First-principles data

VNi3Te8, 2D form, +2.25% biaxial strain in its plane
functional: LDA
calculated band-gap energy: 0.00 eV

Pd3Ni3Sn2 (Pmm2)
functional: SevenNet-l3i5 (machine-learned potential)
lowest q = 0 optical phonon frequency ν_opt (minus sign if imaginary): 86.55 cm-1